Within PBEsol, trigonal MgZnO2 in #156 (50% unlike-species pairs, P3m1 ordering) is found to have a total energy minus that of the P3m1 configuration in which 33% of pairs are unlike of -2.911 meV per atom.
Cd2SSe in P3m1 (P3m1 order with 17% unlike pairs) was studied in RPBE, where its total energy minus that of the P3m1 configuration in which 33% of pairs are unlike equals -0.212 meV per atom.
GaAlInP3 in P1 was studied in r2SCAN, where its total energy minus that of the P3m1 configuration in which 33% of pairs are unlike equals -10.54 meV per atom.
Within r2SCAN, GaAlN2 in P3m1 (P3m1 order with 17% unlike pairs) (remark: doubtful: it includes the strain energy of another functional's geometry) is found to have a total energy minus that of the P3m1 configuration in which 33% of pairs are unlike of 0.113 meV per atom.